First-principles data

Compound  Symmetry  Case  Method  Result
SnCsIBr2  P4/mbm  -  r²SCAN, of the electrons alone  optical birefringence 0.747; refractive index (RI) 2.549
Nb3GeH  P4_2/mmc  -  r2SCAN meta-GGA  r2SCAN resistivity of a square wire of width 8 nm at room temperature 126.8 μΩ-cm
CuPdLiH2  P3m1  -  r2SCAN meta-GGA  ρ_calc 6.53 g cm⁻³; signed distance to the hull of all other phases (positive above) 144 meV per atom; cohesion energy 3.02 eV/atom; density of states at the Fermi level 0.15 per eV per atom
CsI2O5F  Cm  -  r²SCAN+rVV10  ε(0) 7.2
Pd5Hg3  Cmmm  -  r²SCAN+rVV10  calculated energy band gap 0.00 eV
C3SeCl  P2/c  -  r²SCAN+D4  mean atomic volume 17.8 Å3/atom
BeN3Cl  Pnna  -  r²SCAN+rVV10  min. optical phonon freq. 17 cm^-1; max. Gamma-point phonon frequency (incl. LO/TO splitting) 2382 cm^-1; combined spectral width of the hyperbolic regions 430 cm^-1; wavenumber of the lowest infrared-active vibration 362 cm^-1
H5O2F  P21  -  r²SCAN+rVV10  stabilisation energy of the polar phase relative to the non-polar reference 27.2 meV per atom; barrier height ΔE for switching the polarization from +P to −P 27.2 meV per atom
IrI2Cl  P-1  -  r2SCAN meta-GGA  optical dielectric constant 6.32
TaCuLi2Se4  P-42m  temperature: 600, doping: 20  r2SCAN meta-GGA  hole power factor ratio, most favourable axis to randomly oriented grains 1.76
CdSb2S3I2  C2/m  -  r²SCAN+D4  electron effective mass 0.45 mₑ
Sr4NiPdCu2  Pm  -  linear response in r²SCAN  λep (r2SCAN) 0.16
Al2InLa3H18  P-3  -  r²SCANh  mean atomic volume 9.9 Å3/atom
In3CuLi5  P3m1  -  r²SCAN, from the optical spectrum  plasma frequency of the conduction electrons 5.80 eV
K2CN2  C2/m  -  HSE06+D3  calculated energy band gap 4.81 eV
Zn2(SO4)S  I-42d  -  r2SCAN meta-GGA  formation energy per atom -1.37 eV/atom